Calculated properties

## low-density amorphous InGaZnO4 (4.75 g/cm³), O atom (bonded to 1 In and 3 Zn; 3.33 Å from the defect) at an O vacancy (charge +2; the missing O was bonded to 1 In and 3 Zn; nearest metals Zn at 2.0 Å, Zn at 2.5 Å, In at 2.5 Å, Zn at 2.9 Å and Zn at 3.2 Å)
HSE06 on r²SCAN geometries results
remark: such values missed their lab check; a learned potential made the glass
quadrupole coupling C_Q of ¹⁷O: -1.24 MHz

## amorphous multicomponent oxide with In, Ga and Zn cations in a mole ratio of 1:4:1, O atom (bonded to 1 In, 1 Ga and 1 Zn at 1.82 to 2.11 Å), melt-quench model no. 4, without defects
r2SCAN meta-GGA results
remark: such values missed their lab check; a learned potential made the glass
quadrupole coupling C_Q of ¹⁷O: 6.25 MHz
field-gradient asymmetry η: 0.20

## amorphous In-Ga oxide (In:Ga = 1:1), O atom (bonded to 3 In and 1 Ga; to 2 In and 2 Ga without the defect; 4.00 Å from the defect) at an O vacancy with one H 3.2 Å away (charge -1; as H on metal; the missing O was bonded to 1 In and 2 Ga; the metals nearest to the vacant site are In at 1.7 Å, Ga at 1.7 Å, Ga at 2.2 Å, Ga at 2.6 Å and Ga at 3.5 Å)
HSE06 on r²SCAN geometries results
remark: such values missed their lab check; a learned potential made the glass; metals trap two of the electrons, and in HSE06 such forms are almost never as stable as charge +1; includes a lasting rearrangement of the glass
quadrupole coupling C_Q of ¹⁷O: 2.07 MHz

## a-In-Zn-O (cation ratio In:Zn = 1:3), O atom (bonded to 1 In and 4 Zn; 2.66 Å from the defect) at an O vacancy holding one H (charge -1; as H on metal; the missing O was bonded to 1 In and 3 Zn; nearest metals Zn at 1.9 Å, Zn at 2.1 Å, Zn at 2.1 Å, In at 2.2 Å and Zn at 3.1 Å)
LAK on r²SCAN geometries results
remark: such values missed their lab check; a learned potential made the glass; it may ionize in a larger cell; metals trap two of the electrons, and in HSE06 such forms are almost never as stable as charge +1
quadrupole coupling C_Q of ¹⁷O: 1.36 MHz

## amorphous multicomponent oxide with In, Ga and Zn cations in a mole ratio of 2:3:1, O atom (bonded to 2 In and 1 Ga at 1.84 to 2.15 Å), melt-quench model no. 7, without defects
HSE06 on r²SCAN geometries results
remark: such values missed their lab check; a learned potential made the glass
quadrupole coupling C_Q of ¹⁷O: 5.26 MHz

## a-Ga-Zn-O (cation ratio Ga:Zn = 1:1), O atom (neighbours Ga at 1.81 Å (which has 4 O), Zn at 1.92 Å (4 O), Zn at 2.01 Å (4 O); 3.58 Å from the defect) at an O vacancy holding one H (charge -1; as H on metal; the missing O was bonded to 2 Ga and 2 Zn; nearest metals Ga at 1.7 Å, Zn at 2.1 Å, Ga at 2.3 Å, Zn at 2.4 Å and Zn at 2.8 Å)
HSE06 on r²SCAN geometries results
remark: such values missed their lab check; a learned potential made the glass; it may ionize in a larger cell; metals trap two of the electrons
quadrupole coupling C_Q of ¹⁷O: 5.62 MHz
field-gradient asymmetry η: 0.27

## Ga2O3 with an amorphous structure, O atom (bonded to 3 Ga at 1.85 to 1.92 Å), melt-quench model no. 5, without defects
HSE06 on r²SCAN geometries results
remark: such values missed their lab check; a learned potential made the glass
quadrupole coupling C_Q of ¹⁷O: 5.89 MHz

## amorphous In2O3, O atom (bonded to 4 In at 2.07 to 2.38 Å), defect-free, quenched sample 6
r2SCAN meta-GGA results
remark: such values missed their lab check; a learned potential made the glass
quadrupole coupling C_Q of ¹⁷O: 2.82 MHz
field-gradient asymmetry η: 0.64

## a-In-Ga-O (cation ratio In:Ga = 1:2), O atom (bonded to 1 In and 2 Ga; 3.02 Å from the defect) at an O vacancy (charge 0; the missing O was bonded to 1 In and 3 Ga; nearest metals Ga at 1.6 Å, Ga at 1.7 Å, Ga at 2.3 Å, In at 2.7 Å and Ga at 3.2 Å)
HSE06 on r²SCAN geometries results
remark: such values missed their lab check; a learned potential made the glass
quadrupole coupling C_Q of ¹⁷O: 4.67 MHz

## a-In-Ga-O (cation ratio In:Ga = 2:1), O atom (bonded to 3 In and 1 Ga at 1.84 to 2.26 Å), melt-quench model no. 3, without defects
HSE06 on r²SCAN geometries results
remark: such values missed their lab check; a learned potential made the glass
quadrupole coupling C_Q of ¹⁷O: 2.46 MHz

## amorphous In-Ga oxide (In:Ga = 3:1), O atom (bonded to 4 In; 3.71 Å from the defect) at interstitial H (charge +1; as a hydroxyl; nearest metals In at 2.6 Å, In at 2.6 Å, In at 2.6 Å, In at 2.8 Å and In at 3.2 Å)
HSE06 on r²SCAN geometries results
remark: such values missed their lab check; a learned potential made the glass; includes a lasting rearrangement of the glass
quadrupole coupling C_Q of ¹⁷O: -1.35 MHz

## amorphous multicomponent oxide with In, Ga and Zn cations in a mole ratio of 3:1:1, O atom (bonded to 2 In and 2 Zn; 3.20 Å from the defect) at interstitial H (charge -1; as a hydroxyl; nearest metals Zn at 2.5 Å, In at 2.6 Å, In at 2.6 Å, Ga at 2.6 Å and In at 2.9 Å)
LAK on r²SCAN geometries results
remark: such values missed their lab check; a learned potential made the glass; metals trap two of the electrons, and in HSE06 such forms are almost never as stable as charge +1; includes a lasting rearrangement of the glass
quadrupole coupling C_Q of ¹⁷O: 2.57 MHz

## a-In-Zn-O (cation ratio In:Zn = 2:1), O atom (bonded to 2 In and 2 Zn at 2.02 to 2.13 Å), melt-quench model no. 6, without defects
HSE06 on r²SCAN geometries results
remark: such values missed their lab check; a learned potential made the glass
quadrupole coupling C_Q of ¹⁷O: -3.13 MHz

## a-In-Zn-O (cation ratio In:Zn = 5:1), O atom (bonded to 4 In; 3.83 Å from the defect) at interstitial H (charge -1; as H on metal; nearest metals In at 1.7 Å, In at 1.8 Å, In at 2.7 Å, Zn at 3.4 Å and Zn at 3.6 Å)
r2SCAN meta-GGA results
remark: such values missed their lab check; a learned potential made the glass; usually not the lowest form at this charge
quadrupole coupling C_Q of ¹⁷O: 2.61 MHz
field-gradient asymmetry η: 0.42

## a-Ga-Zn-O (cation ratio Ga:Zn = 5:1), O atom (bonded to 3 Ga; 2.55 Å from the defect) at interstitial H (charge -1; as H on metal; nearest metals Ga at 1.7 Å, Ga at 1.8 Å, Ga at 2.8 Å, Ga at 3.0 Å and Ga at 3.6 Å)
r2SCAN meta-GGA results
remark: such values missed their lab check; a learned potential made the glass; usually not the lowest form at this charge; includes a lasting rearrangement of the glass
quadrupole coupling C_Q of ¹⁷O: 4.68 MHz
field-gradient asymmetry η: 0.65

## a-In-Ga-O (cation ratio In:Ga = 1:5), O atom (bonded to 2 In and 1 Ga; 2.77 Å from the defect) at an O vacancy holding one H (charge +1; as H on metal; the missing O was bonded to 3 Ga; nearest metals Ga at 2.0 Å, Ga at 2.1 Å, Ga at 2.2 Å, In at 3.5 Å and In at 3.7 Å)
LAK on r²SCAN geometries results
remark: such values missed their lab check; a learned potential made the glass
quadrupole coupling C_Q of ¹⁷O: 4.98 MHz

## amorphous multicomponent oxide with In, Ga and Zn cations in a mole ratio of 2:1:3, O atom (bonded to 1 In and 3 Zn; to 2 In and 2 Zn without the defect; 3.09 Å from the defect) at an O vacancy (charge 0; the missing O was bonded to 1 Ga and 3 Zn; nearest metals Ga at 1.6 Å, Zn at 1.7 Å, Zn at 1.9 Å, Zn at 2.4 Å and Zn at 3.4 Å)
LAK on r²SCAN geometries results
remark: such values missed their lab check; a learned potential made the glass
quadrupole coupling C_Q of ¹⁷O: 2.06 MHz

## amorphous multicomponent oxide with In, Ga and Zn cations in a mole ratio of 1:2:1, O atom (bonded to 1 In and 2 Ga; 3.98 Å from the defect) at interstitial H (charge -1; as a hydroxyl; nearest metals Ga at 2.4 Å, Zn at 2.6 Å, In at 3.0 Å, Ga at 3.1 Å and Ga at 3.5 Å)
r2SCAN meta-GGA results
remark: such values missed their lab check; a learned potential made the glass; it may ionize in a larger cell; metals trap two of the electrons, and in HSE06 such forms are almost never as stable as charge +1
quadrupole coupling C_Q of ¹⁷O: -5.10 MHz
field-gradient asymmetry η: 0.88

## amorphous multicomponent oxide with In, Ga and Zn cations in a mole ratio of 1:3:2, O atom (neighbours Ga at 1.80 Å (which has 5 O), Zn at 2.00 Å (5 O), In at 2.12 Å (5 O); 3.04 Å from the defect) at an O vacancy (charge +2; the missing O was bonded to 2 Ga and 1 Zn; nearest metals Ga at 1.9 Å, Zn at 2.1 Å, Ga at 2.6 Å, Ga at 3.2 Å and Zn at 3.3 Å)
LAK on r²SCAN geometries results
remark: such values missed their lab check; a learned potential made the glass
quadrupole coupling C_Q of ¹⁷O: 5.78 MHz
field-gradient asymmetry η: 0.67

## a-Ga-Zn-O (cation ratio Ga:Zn = 2:1), O atom (bonded to 1 Ga and 2 Zn; to 1 Ga and 3 Zn without the defect; 3.46 Å from the defect) at interstitial H (charge -1; as H on metal; nearest metals Ga at 1.5 Å, Zn at 2.2 Å, Ga at 2.7 Å, Ga at 3.2 Å and Zn at 3.7 Å)
HSE06 on r²SCAN geometries results
remark: such values missed their lab check; a learned potential made the glass; usually not the lowest form at this charge
quadrupole coupling C_Q of ¹⁷O: 4.41 MHz

## amorphous multicomponent oxide with In, Ga and Zn cations in a mole ratio of 5:1:3, O atom (bonded to 1 In, 2 Ga and 1 Zn at 1.88 to 2.19 Å), melt-quench model no. 6, without defects
HSE06 on r²SCAN geometries results
remark: such values missed their lab check; a learned potential made the glass
quadrupole coupling C_Q of ¹⁷O: 2.89 MHz

## amorphous multicomponent oxide with In, Ga and Zn cations in a mole ratio of 3:2:1, O atom (bonded to 2 In and 2 Zn; 3.81 Å from the defect) at an O vacancy (charge +2; the missing O was bonded to 2 In, 1 Ga and 1 Zn; nearest metals In at 2.4 Å, In at 2.5 Å, Ga at 2.6 Å, Zn at 2.9 Å and Zn at 3.0 Å)
r2SCAN meta-GGA results
remark: such values missed their lab check; a learned potential made the glass
quadrupole coupling C_Q of ¹⁷O: 2.31 MHz
field-gradient asymmetry η: 0.16

## a-Ga-Zn-O (cation ratio Ga:Zn = 1:2), O atom (bonded to 1 Ga and 2 Zn; 3.07 Å from the defect) at interstitial H (charge -1; as H on metal; nearest metals Ga at 1.6 Å, Zn at 2.9 Å, Zn at 3.1 Å, Ga at 3.2 Å and Zn at 3.4 Å)
r2SCAN meta-GGA results
remark: such values missed their lab check; a learned potential made the glass; usually not the lowest form at this charge
quadrupole coupling C_Q of ¹⁷O: 4.31 MHz
field-gradient asymmetry η: 0.54

## amorphous In-Ga-Zn oxide (In:Ga:Zn = 5:1:6), O atom (bonded to 1 In and 2 Zn at 1.90 to 2.09 Å), defect-free, quenched sample 6
r2SCAN meta-GGA results
remark: such values missed their lab check; a learned potential made the glass
quadrupole coupling C_Q of ¹⁷O: -3.18 MHz
field-gradient asymmetry η: 0.73

## a-In-Zn-O (cation ratio In:Zn = 1:2), O atom (bonded to 2 In and 2 Zn; 2.60 Å from the defect) at an O vacancy (charge +2; the missing O was bonded to 2 In and 2 Zn; nearest metals Zn at 2.2 Å, In at 2.5 Å, In at 2.6 Å, Zn at 2.7 Å and Zn at 3.1 Å)
LAK on r²SCAN geometries results
remark: such values missed their lab check; a learned potential made the glass
quadrupole coupling C_Q of ¹⁷O: -2.49 MHz

## amorphous multicomponent oxide with In, Ga and Zn cations in a mole ratio of 10:1:1, O atom (bonded to 3 In and 1 Zn; 2.76 Å from the defect) at an O vacancy holding one H (charge -1; as H on metal; the missing O was bonded to 4 In; nearest metals In at 2.0 Å, In at 2.0 Å, In at 2.5 Å, In at 2.5 Å and Zn at 3.4 Å)
LAK on r²SCAN geometries results
remark: such values missed their lab check; a learned potential made the glass; it may ionize in a larger cell; metals trap two of the electrons, and in HSE06 such forms are almost never as stable as charge +1
quadrupole coupling C_Q of ¹⁷O: -2.74 MHz

## amorphous multicomponent oxide with In, Ga and Zn cations in a mole ratio of 3:1:2, O atom (bonded to 3 In and 1 Zn; 3.64 Å from the defect) at an O vacancy (charge +2; the missing O was bonded to 1 In, 1 Ga and 1 Zn; nearest metals Zn at 1.8 Å, Ga at 2.0 Å, In at 2.6 Å, In at 3.3 Å and In at 3.4 Å)
r2SCAN meta-GGA results
remark: such values missed their lab check; a learned potential made the glass; the structure isn't a minimum in HSE06
quadrupole coupling C_Q of ¹⁷O: 1.72 MHz
field-gradient asymmetry η: 0.63

## amorphous multicomponent oxide with In, Ga and Zn cations in a mole ratio of 1:1:2, O atom (bonded to 2 In and 2 Zn; 2.52 Å from the defect) at an O vacancy holding one H (charge -1; as H on metal; the missing O was bonded to 1 In and 3 Zn; nearest metals Zn at 1.7 Å, In at 1.8 Å, Zn at 2.2 Å, Zn at 2.5 Å and Zn at 3.5 Å)
LAK on r²SCAN geometries results
remark: such values missed their lab check; a learned potential made the glass; it may ionize in a larger cell; metals trap two of the electrons, and in HSE06 such forms are almost never as stable as charge +1
quadrupole coupling C_Q of ¹⁷O: 2.60 MHz

## a-Ga-Zn-O (cation ratio Ga:Zn = 1:5), O atom (bonded to 4 Zn; 2.28 Å from the defect) at an O vacancy (charge 0; the missing O was bonded to 1 Ga and 3 Zn; nearest metals Ga at 1.4 Å, Zn at 1.7 Å, Zn at 2.0 Å, Zn at 2.3 Å and Zn at 3.4 Å)
HSE06 on r²SCAN geometries results
remark: such values missed their lab check; a learned potential made the glass
quadrupole coupling C_Q of ¹⁷O: 2.98 MHz

## amorphous multicomponent oxide with In, Ga and Zn cations in a mole ratio of 4:1:1, O atom (bonded to 1 In, 1 Ga and 2 Zn at 1.83 to 2.37 Å), melt-quench model no. 5, without defects
HSE06 on r²SCAN geometries results
remark: such values missed their lab check; a learned potential made the glass
quadrupole coupling C_Q of ¹⁷O: 3.61 MHz

## amorphous In-Ga-Zn oxide (In:Ga:Zn = 2:2:1), O atom (bonded to 3 In; 3.62 Å from the defect) at interstitial H (charge -1; as a hydroxyl; nearest metals In at 2.6 Å, Ga at 2.7 Å, In at 2.8 Å, Ga at 2.8 Å and In at 2.8 Å)
LAK on r²SCAN geometries results
remark: such values missed their lab check; a learned potential made the glass; metals trap two of the electrons, and in HSE06 such forms are almost never as stable as charge +1; includes a lasting rearrangement of the glass
quadrupole coupling C_Q of ¹⁷O: 4.78 MHz

## amorphous In-Zn oxide (In:Zn = 1:5), O atom (bonded to 4 Zn; 3.97 Å from the defect) at interstitial H (charge -1; as a hydroxyl; nearest metals Zn at 2.4 Å, Zn at 2.4 Å, Zn at 2.4 Å, Zn at 2.6 Å and Zn at 2.7 Å)
LAK on r²SCAN geometries results
remark: such values missed their lab check; a learned potential made the glass; metals trap two of the electrons, and in HSE06 such forms are almost never as stable as charge +1; includes a lasting rearrangement of the glass
quadrupole coupling C_Q of ¹⁷O: 1.11 MHz